Computed values

* tetragonal (P42/nmc) Hf0.5Zr0.5O2 with La on 12.5% of the cation sites, Si on 6.25% of the cation sites and compensating vacancies on 3.12% of the O sites, stress-free, one quasi-random Hf13Zr13La4Si2O62 cell: HSE06 on r²SCAN+rVV10 geometries (remark: not checked against measurements; the tetragonal cell is distorted, and is tetragonal only on average) E_HOMO − E_HOMO(polar Pca2_1 phase), anion-aligned -0.09 eV, conduction band edge relative to that of the polar Pca21 phase, with levels aligned at the anions 0.07 eV
* antiperovskite Ca3TlN, r2SCAN structure: LAK + Boltzmann transport with a constant mean free path (remark: the same calculation in r2SCAN missed its lab check; the mean Hall coefficient's sign depends on the scattering that is assumed) ordinary low-field Hall coefficient R_H at 295 K (negative for electrons) -0.297 ×10⁻¹⁰ m³/C
* TiN (space group Fm-3m), free-standing 1.19 nm diameter [100] nanowire, 50 atoms per repeat, as Ti25N25: r²SCAN broken-bond fraction of the ideal bulk-truncated structure (bulk bonds ≤ 2.54 Å) 13 %, undercoordinated atom fraction (as cut, before relaxation) 64 %
* Al(CH3)Br2* → Al(CH3)Br* + Br* on the Al-terminated Al3Ti(110) surface: harmonic transition-state theory on r²SCAN+rVV10//rev-vdW-DF2 (remark: the same calculation in rev-vdW-DF2 missed its lab check on barriers) log10 k_f(200 °C) in s⁻¹ 11.0, log10 k_f(300 °C) in s⁻¹ 11.3, log10 k_f(400 °C) in s⁻¹ 11.5, log10 of the reverse rate constant in s⁻¹ at 300 °C, per site at unit coverages 12.2, log₁₀ of the surface reaction probability per collision from the gas phase at 300 °C 0.0
* molybdenum–silver neutral-atom pair in isolation, lowest electronic state found: scalar-relativistic r²SCAN HOMO energy at 2.2 Å -4.49 eV, HOMO energy at 2.4 Å -4.65 eV
* polar orthorhombic (Pca21) Hf0.5Zr0.5O2 with Al on 6.25% of the cation sites, Si on 3.12% of the cation sites and compensating vacancies on 1.56% of the O sites, stress-free, one quasi-random Zr15Hf14Al2SiO63 cell, single domain, axis 1 the long one and 3 along the polarization as counted from fluorite: HSE (remark: not checked against measurements; the polar phase is strongly distorted) effective piezoelectric coefficient d33,f of a clamped film along c -4.10 pm/V
* dissociation of adsorbed Rh(C2H5)F3 into adsorbed Rh(C2H5)F2 and F on the Al/Rh-terminated RhAl(110) surface: harmonic transition-state theory on rev-vdW-DF2 (remark: this method missed its lab check on barriers) log10 k_f(200 °C) in s⁻¹ 10.6, log10 k_f(300 °C) in s⁻¹ 11.2, log10 k_f(400 °C) in s⁻¹ 11.6, log10 of the reverse rate constant in s⁻¹ at 300 °C, per site at unit coverages 8.8
* adsorbate-free Mo (110) facet, C atom (bonded to 3 H and C) of intact adsorbed HexSH, coverage 0.89 per nm²: r²SCAN on r²SCAN+rVV10 geometries (remark: at best metastable, as a reacted form is lower) ground-state Bader charge of C 0.01 e
* amorphous InGaZnO4 quenched at 270 K/ps, Zn atom (bonded to 4 O; 3.25 Å from the defect) at interstitial H (charge -1; as H on metal; nearest metals Zn at 1.6 Å, In at 1.9 Å, Zn at 2.9 Å, In at 3.1 Å and Ga at 3.2 Å): HSE06 on r²SCAN geometries (remark: such values missed their lab check; a learned potential made the glass; usually not the lowest form at this charge) QCC C_Q for Zn-67 33.0 MHz
* gaseous Mo(CO)4(N2), name: tetracarbonyl(dinitrogen)molybdenum: binary-encounter-Bethe (BEB) theory on Hartree-Fock orbitals with an ωB97M-V threshold (remark: not checked against measurements; its ionization threshold is unsure; Hartree-Fock's electronic state may differ from DFT's) Maxwell-averaged electron ionisation rate coefficient ⟨σv⟩ at T_e = 2 eV 9.5e-16 m³/s, Maxwell-averaged electron ionisation rate coefficient ⟨σv⟩ at T_e = 3 eV 5.2e-15 m³/s, Maxwell-averaged electron ionisation rate coefficient ⟨σv⟩ at T_e = 5 eV 2.6e-14 m³/s, Maxwell-averaged electron ionisation rate coefficient ⟨σv⟩ at T_e = 10 eV 1.2e-13 m³/s
* the 180° domain wall on (21-30) in wurtzite MgS, an IDB* with a kink every 2½ cells, whose step moves those kinks: r²SCAN (remark: not checked against measurements) domain-wall energy 94.8 mJ/m², activation energy per unit area for moving the entire domain wall one step 68.3 mJ/m², ΔP across the domain wall 108.9 μC/cm2
* gas-phase reaction B(iBu)3 → B(iBu)2 + iBu: a collision-limit estimate on ωB97M-V//PBE0-D3(BJ) (remark: not checked against measurements) maximum possible log10 k∞ at 200 °C, k∞ in s⁻¹ -25.4, maximum possible log10 k∞ at 300 °C, k∞ in s⁻¹ -17.1, maximum possible log10 k∞ at 400 °C, k∞ in s⁻¹ -11.3